Computed values

Formula & Space group & System & Theory & Remark & E$_{surf}$ [J m⁻²] \\
\hline
SrCuAs & P-6m2 & (11-20) surface, slab thickness = 4.2 Å & vdW-DF2 & doubtful: it includes the strain energy of another functional's geometry & 0.72 \\
Ba$_{3}$CaMg$_{2}$ & P4/mmm & (101) surface, slab thickness = 8.2 Å & PET-OMat-S (machine-learned potential) & - & 0.34 \\
In$_{2}$AlSb$_{3}$ & Cm & (010) surface, slab thickness = 8.6 Å & hybrid DFT (HSE06) & doubtful: it includes the strain energy of another functional's geometry & 0.40 \\
Mg$_{5}$Sc$_{3}$ & I4/mmm & (100) surface, slab thickness = 5.0 Å & DFT (PBEsol) & - & 0.98 \\
Ti$_{2}$CoZn & P4/mmm & (110) surface, slab thickness = 4.2 Å & r²SCAN+rVV10 & - & 2.08 \\
RuPt8 & I4/mmm & (110) surface, 17.6 Å film & GAM & doubtful: it includes the strain energy of another functional's geometry & 1.60 \\
Ca$_{6}$Mg$_{5}$Al & Immm & (001) surface, slab thickness = 8.2 Å & DFT (r2SCAN) & - & 0.66 \\
Rh$_{3}$In & I4/mmm & (100) surface, slab thickness = 7.9 Å & HISS & doubtful: it includes the strain energy of another functional's geometry & 2.14 \\